HCl-adsorbed Si(100) (θ = 6.8 HCl/nm², clean starting surface: p(2×2), buckled dimers), in-plane supercell area: 1.18 nm2 / r2SCAN+rVV10 (remark: a rebuilt layer, which a real surface needn't reach; from a provisional projection) / initial-state average ICOHP of the back bonds to Si left unbroken, for surface Si that gains 1 added H neighbours -5.45 eV / final-state average ICOHP of the unbroken back bonds to Si of surface Si atoms having 1 added H neighbors -5.50 eV